Relaxed structures from a DFT study of interstitial H near the interface of SiO2 on the polar faces of GaN

They can include metastable forms and reference structures, such as a clean host or a free molecule. Learned potentials proposed many of the starting structures, and made any amorphous part.

A periodic cell (Ga158H13N150O146Si66, charge +1), relaxed in HSE06:
533
Lattice="11.0371 11.4701 0 -11.9201 11.4701 0 0.483 -0.349 25.1699" pbc="T T T"
N -9.176 8.861 0.442
N 2.302 8.866 0.437
N -3.023 7.21 0.511
N -3.445 18.722 0.475
N -6.885 11.123 0.612
N 4.594 11.133 0.605
N -2.099 4.196 0.707
N 3.189 5.757 0.699
N 0.111 6.492 0.717
N -6.07 8.019 0.694
N 5.414 8.059 0.654
N -2.498 15.641 0.681
N 2.781 17.213 0.724
N -0.324 17.959 0.719
N -0.768 9.572 0.831
N -3.755 10.35 0.85
N 7.722 10.372 0.848
N -10.034 11.941 0.844
N 5.805 16.362 0.751
N -1.208 21.054 0.828
N -1.165 1.206 0.91
N 1.004 3.484 0.853
N 1.451 11.943 0.852
N -1.604 12.664 0.904
N -4.693 13.368 0.852
N 6.756 13.411 0.907
N -7.859 14.187 0.928
N 0.579 14.944 0.857
N -5.664 16.379 0.915
N 3.673 14.203 0.971
Ga -3.816 16.943 1.145
Ga -7.407 9.352 1.224
Ga 4.064 9.38 1.216
Ga -3.469 5.443 1.27
Ga 4.926 6.299 1.293
Ga 1.855 7.091 1.27
Ga -1.233 7.746 1.256
Ga -4.281 8.545 1.327
Ga 7.201 8.573 1.321
Ga -10.448 10.099 1.318
Ga 1.026 10.105 1.321
Ga 1.442 18.543 1.267
Ga -1.647 19.231 1.257
Ga -2.503 2.446 1.443
Ga 2.748 4.017 1.44
Ga -0.363 4.754 1.367
Ga -5.158 11.564 1.392
Ga 6.314 11.602 1.389
Ga -8.218 12.341 1.365
Ga 3.277 12.369 1.357
Ga -2.931 13.904 1.439
Ga -6.072 14.542 1.401
Ga 2.33 15.474 1.443
Ga -0.771 16.218 1.374
Ga 4.555 17.681 1.377
Ga 0.562 1.716 1.5
Ga -2.023 10.894 1.495
Ga 9.457 10.908 1.496
Ga 0.124 13.181 1.501
Ga 5.439 14.669 1.532
N -1.231 7.785 3.245
N -7.39 9.327 3.222
N 4.092 9.324 3.218
Ga -5.596 16.454 3.181
N -3.793 16.996 3.18
N 1.454 18.526 3.249
N -1.669 19.259 3.244
N -0.333 4.734 3.322
N -3.422 5.505 3.258
N -6.495 6.265 3.316
N 4.958 6.297 3.26
N 1.897 7.056 3.251
N -4.292 8.543 3.279
N 7.187 8.541 3.273
N -10.457 10.081 3.279
N 1.02 10.079 3.281
N -5.169 11.6 3.346
N 6.308 11.598 3.347
N -8.243 12.372 3.336
N 3.234 12.369 3.335
N -0.771 16.202 3.325
N 0.584 1.689 3.419
N -2.528 2.448 3.392
N 2.771 3.993 3.368
N -2.064 10.855 3.417
N 9.416 10.856 3.417
N 0.137 13.156 3.42
N -2.974 13.921 3.384
N -6.062 14.627 3.358
N 5.425 14.67 3.443
N 2.325 15.456 3.373
Ga 0.114 6.533 3.907
Ga -2.975 7.268 3.939
Ga -6.067 8.056 3.925
Ga 5.417 8.066 3.93
Ga -9.132 8.824 3.932
Ga 2.346 8.827 3.933
Ga -0.739 9.548 3.948
Ga -0.32 18.004 3.907
Ga -3.412 18.748 3.936
Ga -1.177 21.024 3.948
Ga -1.192 1.181 4.026
Ga 0.995 3.484 3.999
Ga -2.107 4.25 3.966
Ga -5.165 5.006 3.983
Ga 3.21 5.781 3.954
Ga -3.843 10.318 3.972
Ga 7.635 10.328 3.972
Ga -6.937 11.084 3.964
Ga 4.541 11.09 3.962
Ga -10.013 11.855 3.969
Ga 1.468 11.855 3.968
Ga -1.632 12.646 4.027
Ga -4.728 13.377 4.006
Ga 6.748 13.38 4.012
Ga -7.841 14.161 4
Ga 3.642 14.158 4.006
Ga 0.562 14.95 4.001
Ga -2.539 15.717 3.963
Ga 2.773 17.25 3.951
H -5.657 16.51 5.157
N 1 3.468 5.928
N -2.109 4.249 5.914
N -5.177 5.007 5.927
N 3.23 5.771 5.897
N 0.123 6.527 5.877
N -2.976 7.281 5.899
N 5.421 8.048 5.899
N -6.056 8.054 5.895
N -9.132 8.832 5.892
N 2.349 8.832 5.893
N -0.734 9.561 5.898
N -3.845 10.326 5.924
N 7.632 10.321 5.925
N -6.936 11.094 5.924
N 4.543 11.093 5.923
N -10.029 11.855 5.918
N 1.45 11.855 5.918
N -4.754 13.393 5.94
N 6.731 13.388 5.945
N -7.842 14.168 5.947
N 0.552 14.935 5.929
N -2.558 15.723 5.911
N 2.783 17.238 5.894
N -0.32 17.996 5.877
N -3.421 18.745 5.897
N -1.176 21.031 5.898
N -1.641 12.641 5.969
N 9.843 12.637 5.969
N 3.633 14.167 5.953
N -5.631 16.474 6.161
Ga -0.334 4.735 6.532
Ga 1.895 7.045 6.508
Ga -1.213 7.795 6.538
Ga -2.066 10.822 6.546
Ga 9.412 10.823 6.546
Ga -2.985 13.926 6.543
Ga 8.495 13.927 6.537
Ga -0.77 16.204 6.532
Ga 1.463 18.512 6.506
Ga -1.649 19.268 6.539
Ga 0.592 1.677 6.568
Ga 2.748 3.999 6.564
Ga -3.428 5.513 6.592
Ga 4.933 6.319 6.644
Ga -4.294 8.548 6.57
Ga 7.185 8.55 6.579
Ga -7.369 9.312 6.574
Ga 4.107 9.322 6.577
Ga 1.012 10.085 6.576
Ga -5.166 11.595 6.569
Ga 6.312 11.602 6.569
Ga -8.276 12.361 6.558
Ga 3.206 12.368 6.556
Ga 0.15 13.145 6.568
Ga -6.081 14.633 6.615
Ga 5.415 14.69 6.556
Ga 2.307 15.468 6.557
Ga -3.819 16.998 6.647
Ga 4.54 17.745 6.572
Ga 0.571 21.553 6.575
N 1.926 7.044 8.434
N 1.481 18.515 8.431
N 0.605 1.668 8.52
N 2.717 4.011 8.501
N -0.34 4.715 8.472
N -1.219 7.798 8.489
N -4.284 8.556 8.531
N 7.193 8.553 8.54
N -7.355 9.315 8.546
N 4.125 9.315 8.549
N 1.014 10.091 8.549
N -2.047 10.81 8.493
N 9.431 10.808 8.492
N -5.158 11.608 8.522
N 6.32 11.606 8.522
N -8.281 12.372 8.506
N 3.198 12.37 8.505
N 0.162 13.137 8.521
N -3.005 13.925 8.466
N 8.477 13.923 8.462
N -6.083 14.687 8.539
N 5.4 14.698 8.5
N 2.273 15.48 8.494
N -0.785 16.183 8.473
N 4.544 17.742 8.532
N -1.663 19.267 8.49
N 0.571 21.561 8.548
N -3.45 5.509 8.552
N 4.976 6.281 8.58
N -3.884 16.981 8.588
Ga 0.153 6.52 9.001
Ga -1.654 12.641 9.014
Ga 9.824 12.642 9.011
Ga -0.287 17.989 9.002
Ga -2.11 4.22 9.126
Ga 2.331 8.796 9.145
Ga -6.936 11.131 9.125
Ga 4.543 11.134 9.126
Ga 6.72 13.418 9.127
Ga -7.884 14.193 9.084
Ga 3.606 14.198 9.059
Ga -2.544 15.685 9.147
Ga 1.889 20.265 9.139
Ga 0.969 3.458 9.189
Ga 3.198 5.771 9.203
Ga -2.971 7.282 9.197
Ga -6.02 8.024 9.204
Ga 5.458 8.037 9.23
Ga -0.733 9.542 9.207
Ga -3.807 10.338 9.165
Ga 7.671 10.342 9.168
Ga -10.018 11.864 9.229
Ga 1.463 11.865 9.228
Ga -4.754 13.409 9.15
Ga 0.533 14.928 9.186
Ga 5.819 16.454 9.239
Ga 2.77 17.242 9.175
Ga -3.408 18.76 9.218
Ga -1.175 21.013 9.208
Ga -5.661 16.453 9.264
N 0.218 6.52 10.864
N -1.691 12.653 10.888
N 9.789 12.652 10.884
N 3.543 14.229 10.941
N -0.225 17.989 10.865
N -7.942 14.228 10.961
N -2.127 4.206 11.061
N 3.217 5.763 11.12
N 2.371 8.8 11.09
N -3.739 10.367 11.11
N 7.739 10.368 11.113
N -6.948 11.15 11.106
N 4.531 11.151 11.105
N -4.797 13.424 11.089
N 6.68 13.426 11.073
N -2.565 15.673 11.077
N 2.782 17.236 11.096
N 1.929 20.27 11.084
N 0.89 3.427 11.207
N -2.973 7.27 11.171
N -5.997 8.051 11.22
N 5.48 8.056 11.239
N -0.69 9.485 11.245
N 0.452 14.898 11.204
N 5.771 16.425 11.249
N -3.414 18.742 11.188
N -1.132 20.955 11.245
N -9.994 11.875 11.28
N 1.486 11.876 11.279
N -5.708 16.424 11.266
Ga -7.354 9.339 11.466
Ga 4.122 9.345 11.481
Ga -0.382 4.843 11.601
Ga -0.817 16.312 11.608
Ga 0.428 1.57 11.699
Ga -1.135 7.594 11.666
Ga -1.942 10.907 11.672
Ga 9.537 10.908 11.672
Ga -5.123 11.625 11.699
Ga 6.355 11.631 11.696
Ga -8.178 12.513 11.741
Ga 3.303 12.52 11.732
Ga -0.01 13.041 11.697
Ga -2.999 13.882 11.67
Ga 8.477 13.885 11.654
Ga -6.206 14.585 11.735
Ga 5.275 14.589 11.718
Ga -1.572 19.065 11.674
Ga 2.703 3.994 11.802
Ga -3.463 5.449 11.767
Ga 1.883 7.003 11.789
Ga 2.272 15.468 11.783
Ga -3.902 16.919 11.779
Ga 1.45 18.47 11.776
Ga -4.211 8.619 11.88
Ga 7.268 8.625 11.894
Ga 1.092 10.035 11.92
Ga 0.652 21.502 11.917
Ga 4.907 6.268 11.97
Ga 4.468 17.737 11.956
O -0.859 6.045 13.049
O -1.294 17.512 13.056
O -0.956 11.806 13.171
O 10.519 11.808 13.171
O -7.046 13.52 13.21
O 4.436 13.525 13.199
H 2.702 3.92 13.33
H 1.652 6.95 13.3
H 2.279 15.401 13.311
H 1.225 18.413 13.289
O -5.27 11.314 13.439
O 6.201 11.311 13.434
O -2.968 13.464 13.429
O 8.506 13.467 13.415
O -3.295 5.305 13.554
O -3.731 16.769 13.565
O -4.076 8.95 13.668
O 7.403 8.954 13.681
O -9.993 9.771 13.658
O 1.485 9.775 13.662
O 4.788 6.381 13.791
O 4.341 17.855 13.778
Si -1.878 5.579 14.242
Si -2.087 12.4 14.246
Si 9.386 12.407 14.241
Si -2.312 17.045 14.248
Si -4.399 10.365 14.393
Si 7.074 10.372 14.397
O -2.97 11.121 14.728
O 8.501 11.133 14.729
Si -6.968 13.891 14.816
Si 4.511 13.894 14.805
O 3.147 8.068 14.92
Si -9.093 9.488 14.947
O -5.866 15.098 14.885
O 5.613 15.1 14.881
O 2.704 19.534 14.924
O -1.335 4.253 14.961
Si 2.383 9.49 14.953
O -7.922 10.621 14.965
O 3.551 10.625 14.976
O -1.772 15.719 14.968
Si 3.922 6.666 15.124
Si 3.482 18.133 15.117
O 2.813 5.478 15.315
O -1.863 6.823 15.275
O -8.416 14.38 15.337
O 3.06 14.379 15.321
O 2.371 16.945 15.309
O -2.302 18.292 15.278
O -0.893 1.684 15.453
O -1.331 13.147 15.46
O 0.977 3.5 15.684
O -5.362 10.247 15.703
O 6.112 10.255 15.708
O -6.502 12.661 15.739
O 4.975 12.666 15.733
O 0.538 14.965 15.691
Si -0.589 3.205 15.931
Si 2.486 4.02 15.93
Si -1.027 14.669 15.938
Si 2.048 15.487 15.925
O -4.107 5.827 16.034
Si -6.733 11.071 15.974
Si 4.741 11.079 15.982
O -4.554 17.303 16.035
Si -5.147 15.777 16.171
Si 6.334 15.773 16.169
O 1.523 9.564 16.304
O 1.083 21.045 16.297
Si -2.962 6.931 16.442
Si -3.405 18.404 16.44
O -6.696 6.763 16.529
O 4.779 6.772 16.537
O -3.293 8.507 16.669
O 8.188 8.509 16.668
O -4.02 14.763 16.712
O 7.46 14.755 16.707
O -0.985 9.854 16.858
O -1.426 21.332 16.854
O -6.299 15.906 17.306
O 5.185 15.901 17.307
O -1.133 3.341 17.467
O 2.616 4.117 17.514
Si -2.46 9.636 17.495
Si 0.486 9.581 17.511
Si 9.02 9.641 17.491
O -7.226 10.789 17.486
O 4.25 10.806 17.496
O -1.575 14.805 17.473
O 2.191 15.581 17.507
Si 0.046 21.057 17.503
O -3.368 10.96 17.687
O 8.108 10.961 17.688
Si 5.267 5.927 17.853
O -2.364 6.453 17.865
Si 4.83 17.393 17.85
O -2.809 17.922 17.863
Si -2.66 3.193 18.047
Si -3.103 14.663 18.05
O 0.529 8.159 18.306
O 0.089 19.631 18.293
O -10.579 10.787 18.528
O 0.895 10.786 18.531
O -4.877 6.419 18.682
O 6.599 6.417 18.687
O -3.354 13.28 18.826
O 8.132 13.28 18.824
Si 2.747 4.861 18.919
O 4.062 5.813 18.917
Si 2.31 16.328 18.912
O 3.624 17.281 18.914
O -2.099 9.192 19.015
O 9.385 9.196 19.011
Si -7.034 11.274 19.016
Si 4.444 11.283 19.029
Si -3.908 11.776 18.994
Si 7.571 11.779 18.995
O -3.122 4.351 19.092
Si -3.345 5.957 19.057
O -3.562 15.821 19.098
Si -3.789 17.427 19.055
O 1.459 5.792 19.217
O -5.495 11.725 19.158
O 5.985 11.731 19.164
O 1.02 17.263 19.195
O -7.921 12.611 19.268
O 3.557 12.615 19.293
Si 0.99 7.291 19.596
Si 0.552 18.76 19.58
O 2.916 3.644 19.949
O 2.461 15.116 19.948
O -7.451 10.034 20
O 4.03 10.035 20.008
Si -10.721 11.323 20.054
Si 0.751 11.323 20.058
O 2.266 8.035 20.248
O 1.823 19.504 20.238
O 1.658 1.39 20.276
O -3.321 11.079 20.34
O 8.161 11.08 20.34
O 1.205 12.861 20.28
Si -8.785 13.556 20.266
Si 2.683 13.561 20.284
O -2.88 6.613 20.45
Si -2.044 10.098 20.361
Si 9.441 10.106 20.355
O -3.324 18.088 20.446
O -0.779 11.09 20.496
O 10.703 11.1 20.489
O -0.689 18.596 20.633
O -0.25 7.132 20.651
Si -8.609 9.363 20.93
Si 2.869 9.367 20.935
O -9.793 10.455 21.044
O 1.684 10.457 21.046
Si -1.715 7.359 21.288
Si -2.15 18.835 21.27
O -2.006 8.943 21.475
O -2.431 20.418 21.466
O -7.943 13.652 21.645
O 3.505 13.668 21.67
O -6.555 11.492 22.333
O 4.91 11.531 22.338
O -8.236 8.924 22.458
O 3.236 8.93 22.467
O -1.827 6.753 22.815
Si -7.089 12.922 22.778
Si 4.386 12.965 22.803
O -2.274 18.236 22.801
O -5.753 8.952 23.417
O 5.728 8.98 23.371
O 2.336 5.062 23.527
O 1.123 7.656 23.527
O -5.871 13.694 23.544
O 4.488 15.968 23.505
O -0.878 16.09 23.514
O 0.692 19.115 23.522
O -1.695 2.244 23.623
O 4.935 4.472 23.573
O -0.412 4.598 23.552
O -2.119 13.694 23.588
O 5.593 13.73 23.575
O 1.89 16.504 23.577
O 1.126 1.189 23.743
O -3.109 4.433 23.651
O -4.512 6.559 23.662
O 6.988 6.578 23.651
O 0.683 12.665 23.748
O -3.567 15.863 23.724
O 4.3 6.913 23.785
O -3.169 8.626 23.836
Si 2.284 8.715 23.777
O 8.298 8.676 23.808
O -1.567 10.641 23.841
Ga -5.871 10.687 23.782
Ga 5.604 10.717 23.773
O 9.91 10.669 23.839
O -4.127 11.212 23.817
O 7.343 11.251 23.83
O 3.822 18.391 23.818
Si 1.861 20.167 23.777
Ga 0.765 5.905 23.921
Si -2.955 7.039 23.937
O -9.823 10.196 23.875
O 1.646 10.213 23.877
O -8.22 12.495 23.925
Ga -5.312 15.429 23.908
Ga 0.331 17.367 23.924
Si -3.386 18.574 23.913
O 3.261 12.514 23.955
Si -2.099 15.22 24.037
Ga 6.165 15.488 23.966
Ga -0.62 0.909 24.103
Si -1.684 3.78 24.054
Si 3.768 5.403 24.08
Si -5.746 7.554 24.095
Si 5.749 7.587 24.052
Ga -1.057 12.35 24.096
Si 3.337 16.858 24.097
Si -3.031 10.154 24.251
Si 8.444 10.199 24.252
Si -9.605 11.744 24.255
Si 1.879 11.758 24.264
H 1.494 3.076 25.002
H -0.342 9.345 24.986
H -4.198 12.932 24.999
H 1.075 14.541 25.005
H -0.779 20.827 24.983
H 7.209 13.028 25.053
H -7.379 13.83 25.083
H 4.239 13.872 25.127
